Computed values

| crystal | space group | system | theory | remark | result |
|---|---|---|---|---|---|
| SeTeW | - | two-dimensional (2D) nanosheet, +2% biaxial strain in its plane | r2SCAN+D3(BJ) | - | energy relative to the unstrained structure 10.82 meV per atom; mean normal membrane stress (tension positive) 2.468 N/m |
| AsFeOsSb₃ | #6 | -3% uniaxial strain along [010] | SevenNet-l3i5 (machine-learned potential) | - | energy relative to the unstrained structure 5.217 meV per atom; stress along the uniaxial loading direction (positive for tension) -3.073 GPa |
| Ge9Si7 | Pm | +1.2% biaxial strain in the (100) plane | GFN1-xTB (tight binding) | - | energy relative to the unstrained structure 3.003 meV per atom; average in-plane normal stress (+ tensile, − compressive) 1.705 GPa |
| Al₅As₄InP₂ | #25 | -1.2% biaxial strain in the (010) plane | GFN1-xTB (tight binding) | - | energy relative to the unstrained structure 2.241 meV per atom; average in-plane normal stress (+ tensile, − compressive) -1.346 GPa |
| wurtzite BN | - | +3% uniaxial strain along [0001], other dimensions held | PBEsol | - | energy relative to the unstrained structure 15.80 meV per atom; stress along the uniaxial loading direction (positive for tension) 28.11 GPa |
| O₆Pb₂TiZr | #107 | -1.6% biaxial strain in the (001) plane | r²SCAN | - | energy relative to the unstrained structure 4.311 meV per atom |
| MoS₂Te₂W | - | two-dimensional (2D) nanosheet, +1% biaxial strain in its plane | PBE | - | energy relative to the unstrained structure 2.485 meV per atom; mean normal membrane stress (tension positive) 1.321 N/m |
| S₂W | - | two-dimensional (2D) nanosheet, +4.8% biaxial strain in its plane | PET-OMat-S (machine-learned potential) | - | energy relative to the unstrained structure 66.11 meV per atom; mean normal membrane stress (tension positive) 6.935 N/m |
| Cu2ZnGeTe4 | I-42m | +2% biaxial strain in the (100) plane, other dimensions held | r²SCAN | - | energy relative to the unstrained structure 7.387 meV per atom; average in-plane normal stress (+ tensile, − compressive) 2.151 GPa |
| MoSe₂ | - | two-dimensional (2D) nanosheet, +2.4% uniaxial strain in its plane, at right angles to a shortest lattice vector | Stillinger-Weber (force field) | - | energy relative to the unstrained structure 5.738 meV per atom; uniaxial stress (tension positive) 2.400 N/m |
| B₇N₄P₃ | #160 | -0.75% biaxial strain in the (0001) plane | PET-MAD-S 1.6 (machine-learned potential) | - | energy relative to the unstrained structure 1.419 meV per atom; average in-plane normal stress (+ tensile, − compressive) -3.785 GPa |
| Al₃As₂P | #156 | +1.2% biaxial strain in the (0001) plane | GFN1-xTB (tight binding) | - | energy relative to the unstrained structure 2.631 meV per atom; average in-plane normal stress (+ tensile, − compressive) 1.596 GPa |
| MoN₅Ta₂W₂ | #156 | +2.4% biaxial strain in the (0001) plane, other dimensions held | PET-MAD-S 1.6 (machine-learned potential) | - | energy relative to the unstrained structure 24.33 meV per atom; average in-plane normal stress (+ tensile, − compressive) 14.98 GPa |
| Ge₄Si₃Sn | #38 | +2.4% uniaxial strain along [010] | MACE-MPA-0 (machine-learned potential) | - | energy relative to the unstrained structure 3.497 meV per atom; stress along the uniaxial loading direction (positive for tension) 1.957 GPa |
| CaLi₂O₄Si | #152 | -1.2% uniaxial strain along [0001] | PET-OMat-S (machine-learned potential) | - | energy relative to the unstrained structure 0.862 meV per atom; stress along the uniaxial loading direction (positive for tension) -2.116 GPa |
| Bi₃SeTe₂ | #156 | -1.6% biaxial strain in the (0001) plane | GFN1-xTB (tight binding) | - | energy relative to the unstrained structure 2.734 meV per atom; average in-plane normal stress (+ tensile, − compressive) -0.923 GPa |
| CdZn4Se5 | I-4m2 | -2% uniaxial strain along [001] | PBE | - | energy relative to the unstrained structure 1.304 meV per atom; stress along the uniaxial loading direction (positive for tension) -0.805 GPa |
| Mo2SSe3 | P3m1 | +3.6% uniaxial strain along [0001], other dimensions held | PET-OMAD-S+D3(BJ) (machine-learned potential) | - | energy relative to the unstrained structure 5.622 meV per atom; stress along the uniaxial loading direction (positive for tension) 2.464 GPa |
| Si₄Sn | #166 | -1.2% biaxial strain in the (10-10) plane | PBE | - | energy relative to the unstrained structure 3.493 meV per atom; average in-plane normal stress (+ tensile, − compressive) -1.980 GPa |
| D022 Pt₃V | - | -3% uniaxial strain along [110] | MEAM (force field) | - | energy relative to the unstrained structure 11.71 meV per atom; stress along the uniaxial loading direction (positive for tension) -9.104 GPa |
| FeMnNi₂ | #47 | +3.38% shear strain between [001] and [010] | MEAM (force field) | - | energy relative to the unstrained structure 3.233 meV per atom; shearing stress (τ) 2.643 GPa |
| yavapaiite-type BaO₈P₂Sn | - | -3% uniaxial strain along [010] | vdW-DF-C09 | - | energy relative to the unstrained structure 6.484 meV per atom; stress along the uniaxial loading direction (positive for tension) -5.038 GPa |
| AlAs₃Ga₂ | #44 | +1.6% biaxial strain in the (001) plane, other dimensions held | PET-OMat-S (machine-learned potential) | - | energy relative to the unstrained structure 5.211 meV per atom; average in-plane normal stress (+ tensile, − compressive) 2.132 GPa |
| GaInN₃Sc | #156 | +1.5% uniaxial strain along [1-100] | PET-MAD-S 1.6 (machine-learned potential) | - | energy relative to the unstrained structure 1.609 meV per atom; stress along the uniaxial loading direction (positive for tension) 2.566 GPa |
| NaNbO3 | R3m | -0.8% uniaxial strain along [0001] | MACE-MPA-0+D3(BJ) (machine-learned potential) | - | energy relative to the unstrained structure 0.376 meV per atom; stress along the uniaxial loading direction (positive for tension) -1.195 GPa |
| GeMg₂O₄ | #164 | +1% biaxial strain in the (0001) plane | rigid-ion Morse (force field) | - | energy relative to the unstrained structure 1.394 meV per atom; average in-plane normal stress (+ tensile, − compressive) 1.896 GPa |
| perovskite GdO₃Sc | - | +1.6% uniaxial strain along [010], other dimensions held | PET-OMat-S (machine-learned potential) | - | energy relative to the unstrained structure 2.137 meV per atom; stress along the uniaxial loading direction (positive for tension) 3.228 GPa |
| AsSSe₂Tl₃ | #8 | +1.6% uniaxial strain along [001], other dimensions held | LDA | - | energy relative to the unstrained structure 0.858 meV per atom; stress along the uniaxial loading direction (positive for tension) 0.645 GPa |
| HfPtS₂Se₂ | #10 | +1.12% shear strain between [001] and [010] | MACE-MPA-0+D3(BJ) (machine-learned potential) | - | energy relative to the unstrained structure 0.205 meV per atom; shearing stress (τ) 0.272 GPa |
| Al₂LaO₆Y | #155 | -2% biaxial strain in the (0001) plane | PET-MAD-S 1.6 (machine-learned potential) | - | energy relative to the unstrained structure 12.71 meV per atom; average in-plane normal stress (+ tensile, − compressive) -9.951 GPa |
| LaNiZn₂ | #65 | +3.6% uniaxial strain along [010], other dimensions held | PBEsol | doubtful | energy relative to the unstrained structure 8.920 meV per atom |
| O₆Si₂Sn | #15 | -0.5% biaxial strain in the (100) plane | PBEsol | - | energy relative to the unstrained structure 0.537 meV per atom; average in-plane normal stress (+ tensile, − compressive) -1.094 GPa |